According to r²SCAN+rVV10, Au1 Sr1 Te3 Y1 (Cmcm) has an electric field gradient Vzz at Au of 6.38 ×10²¹ V/m², an electric field gradient asymmetry η at the gold nucleus of 0.68, a magnitude of the Au quadrupole coupling constant of 84.4 MHz and a max. NQR freq. (Au) of 45.3 MHz.

According to r²SCAN+rVV10 shifted to the HSE06 gap, Tl2Pu2HfSe6 (C2/m) has an absorption threshold for vertical transitions at α = 10 μm⁻¹ of 2.93 eV.

According to DFT (r2SCAN), Mo4 O15 Y2 (P2_1/c) (absolute temperature 300 K) has a phonon thermal conductivity in the a direction inside one 100 nm grain of 1.2 W/m·K, an intragrain lattice thermal conductivity along b for a grain size of 100 nm of 1.4 W/m·K and a c-axis κph within one 100 nm crystallite of 1.1 W/m·K.

According to DFT (r2SCAN), the Mössbauer hyperfine parameters of 193Ir in Cs2 Ir1 K2 O6 (C2/m) has a QS(Ir) of 4.04 mm/s, an electric field gradient Vzz at Ir of 26.2 ×10²¹ V/m² and an electric field gradient asymmetry η at the iridium nucleus of 0.03.

According to r²SCAN with HSE06 band edges, a Pt_Zn center in double perovskite La2ZnPtO6 (remark: further charges may be stable) has an E_CBM - E(0/1-) of 0.52 eV.

According to r²SCAN with HSE06 band edges, a P_N center in spinel Ge3N4 (remark: further charges may be stable) has an E(4+/0) - E_VBM of 1.22 eV and an E_CBM - E(4+/0) of 2.22 eV.

According to hybrid DFT (HSE06), a Sr_Si center in O0.6667Si0.3333 glass (remark: this method failed its lab check; a learned potential made the glass; HSE06 spreads holes too much in silica) has a site-to-site standard deviation of the ε(0/-1) transition level relative to the valence band maximum of 0.26 eV and a site-to-site standard deviation of the ε(0/-2) transition level relative to the valence band maximum of 0.34 eV.

According to DFT (r2SCAN), Cr2ZrO8 (Pmn21) has a √⟨u_a²⟩ of O at 298 K of 0.159 Å, a square root of the b-axis mean-square displacement of O at 298 K of 0.185 Å and a u_rms,∥c(O, 298 K) of 0.189 Å.

According to r²SCAN+rVV10 with HSE06 band edges, P42/ncm AuI(001) on P41212 SiO2(001) (remark: this method missed its lab check) has a barrier height for holes going from the film to the substrate of 3.54 eV and a barrier height for electrons going from the substrate to the film of -1.93 eV.

At the r²SCAN+rVV10 level, the Mössbauer hyperfine parameters of 193Ir in Ge3 Ir1 Te4 Y8 (R-3m) shows a QS(Ir) of -0.37 mm/s, an electric field gradient Vzz at Ir of -2.39 ×10²¹ V/m² and an electric field gradient asymmetry η at the iridium nucleus of 0.00.

According to r²SCAN+rVV10 shifted to the HSE06 gap, At1 Br2 Fr1 (R-3m) has a constringence of 13.

At the DFT (r2SCAN) level, the Mössbauer hyperfine parameters of 197Au in Au1 Ba2 In7 (P4mm) shows a QS(Au) of -0.64 mm/s, an electric field gradient Vzz at Au of -6.00 ×10²¹ V/m² and an electric field gradient asymmetry η at the gold nucleus of 0.00.

At the r²SCAN + SOC level, BaCo2AsP (I4mm) shows a μ_orb of Co (spins ∥ a) of 0.014 Bohr magnetons.

According to DFT (r2SCAN), the Mössbauer hyperfine parameters of 197Au in Au1 In1 Sr1 Zn2 (Imm2) has a QS(Au) of 1.26 mm/s, an electric field gradient Vzz at Au of 10.3 ×10²¹ V/m² and an electric field gradient asymmetry η at the gold nucleus of 0.99.

At the DFT (r2SCAN) level, Y5Ru (P4/mmm) shows a mean net atomic charge of Y from Bader analysis of 0.47 e.

At the HSE06 + SOC level, valence-band holes in N2 Se1 Zr2 (P6_3/mmc) shows a max. power factor/τ (T = 300 K) of 5.4 ×10¹⁰ W/(m K² s), a max. power factor/τ (T = 600 K) of 15 ×10¹⁰ W/(m K² s) and a max. power factor/τ (T = 900 K) of 30 ×10¹⁰ W/(m K² s).

According to DFT (r2SCAN), AuCd-type NbPt has a Nb-projected spin moment magnitude from a calculation with spin-orbit coupling of 0.32 Bohr magnetons.

At the DFT (r2SCAN) level, Ga9 Pd2 Sr3 (Immm) shows a C12 of 17.0 GPa and a C22 of 61.1 GPa.

According to DFT (r2SCAN), Cu1 O6 Se2 Sr1 (C2/c) has a 1D u_rms(Sr) at 0 K of 0.043 Å, a 1D u_rms(Cu) at 0 K of 0.044 Å, a 1D u_rms(Se) at 0 K of 0.041 Å and a 1D u_rms(O) at 0 K of 0.064 Å.

At the rVV10 level, Au1 La1 Sb2 (P4/nmm) shows an incompressibility of 64 GPa.

According to HSE06 + SOC, valence-band holes in Hg1 O4 Zn3 (Pmn2_1) has a thermoelectric power (TEP) at 600 K with doping of 1e+18 per cubic centimetre of 708 uV/K, a thermoelectric power (TEP) at 600 K with doping of 1e+19 per cubic centimetre of 510 uV/K, a thermoelectric power (TEP) at 600 K with doping of 1e+20 per cubic centimetre of 318 uV/K and a thermoelectric power (TEP) at 600 K with doping of 1e+21 per cubic centimetre of 154 uV/K.

At the DFT (r2SCAN) level, Au1 La2 Pt3 Sb4 (P-4m2) shows an electric field gradient Vzz at Au of -12.6 ×10²¹ V/m² and an electric field gradient asymmetry η at the gold nucleus of 0.00.

According to r²SCAN + SOC, conduction electrons in Sb4 Si1 Te7 (P-3m1) (remark: The undoped crystal's own electrons and holes change the coefficient by 10 μV/K or more up to 10¹⁹ per cm³ at 300 K, up to 10¹⁹ at 600 K and up to 10²⁰ at 900 K, and the second set's often at heavier doping and lower temperature too. Those values, of which some even have their sign reversed, hang on the gap, and on giving electrons and holes the same relaxation time. r2SCAN usually makes a gap too narrow. HSE06 gives these bands a gap of 0.08 eV) has a thermoelectric power (TEP) at 600 K with doping of 1e+18 per cubic centimetre of 73 uV/K, a thermoelectric power (TEP) at 600 K with doping of 1e+19 per cubic centimetre of -11 uV/K and a thermoelectric power (TEP) at 600 K with doping of 1e+20 per cubic centimetre of -133 uV/K.

According to DFT (r2SCAN), O9 Sc1 V3 (C2/c) has an electron polaron effective mass of 4.5 m_e.

At the r²SCAN + SOC level, Cu3 Ni1 Se4 (P-43m) shows a μ_orb of Se (spins ∥ a) of -0.008 Bohr magnetons.

According to hybrid DFT (HSE06), Ge1 In1 Ir1 O6 (P-31c) has a computed electronic band gap of 0.9 eV.

At the r²SCAN+rVV10 with HSE06 band edges level, a Mg_Tm center in I1 O1 Tm1 (P4/nmm) (under the most favorable growth conditions for the defect) (remark: further charges may be stable) shows a defect formation enthalpy with the Fermi energy at midgap of 0.81 eV.

According to r²SCAN + SOC, Ca2 Ga2 S3 Se2 (P-3m1) has an undoped electrical conductivity over relaxation time at 600 K of 1.8e-05 ×10¹⁸ per Ω m s.

At the r²SCAN with HSE06 band edges level, a Nb_Mo center in Bi10 Mo3 O24 (C2) (Wyckoff position 4c at (0.13, 0.96, 0.93), growth conditions giving the defect its lowest formation energy) shows a defect formation enthalpy with the Fermi energy at midgap of 0.24 eV.

At the DFT (r2SCAN) level, Cu1 Fe1 V1 (Cmcm) shows a Curie temperature of 1230 K, a T_MFA of 1730 K, a TCW of -2280 K, a spin-wave bandwidth of 598 meV, a magnon stiffness constant D of 4800 meV Å² and an exchange stiffness constant Aex of 23 pJ/m.

According to DFT (r2SCAN), AgRhF6 (P21/c) has a hull distance of 7 meV per atom.

At the r²SCAN with HSE06 band edges level, a W_Nb center in tetragonal YNbO4 (I4_1/a) shows an unpaired-spin count for q = -1 of 2.